formula  space group  case  theory  remark  ΔE_f [eV]
tetragonal In5 Ir1  I4/mcm, no. 140  neutral B at an interstitial site (B(i)), 24-atom supercell, Ir-rich conditions  DFT (r2SCAN)  doubtful  1.85
Ca2Au3Sn2  C2/m  neutral Ca-on-Au antisite (3-fold site), 42-atom cell, from the pure elements  DFT (PBEsol)  -  0.82